crystal, symmetry, system, method, remark, result
Mg₂LaNbO₆, I4/m, -, TASK, -, calculated smallest direct gap 3.851 eV
InGa3TiSb5, R3m, -, PET-OMat-S (machine-learned potential), -, energy of formation -0.03 eV per atom
AlBN₂, R3m, uniaxial strain ε = -0.8% along [0001], PBEsol on HSE06 bands + SOC, -, "electron mobility at 300 K (mean over directions) 258.9 cm²/(V s); electron mobility at 300 K (along the stress) 342.7 cm²/(V s); electron mobility at 300 K (across the stress, on average) 217.1 cm²/(V s); hole mobility at 300 K (mean over directions) 39.08 cm²/(V s); hole mobility at 300 K (along the stress) 11.78 cm²/(V s); hole mobility at 300 K (across the stress, on average) 52.73 cm²/(V s)"
Li₂GaScO₄, P2/m, -, r2SCAN+D3(BJ), without LO-TO splitting, top optical phonon 612 cm⁻¹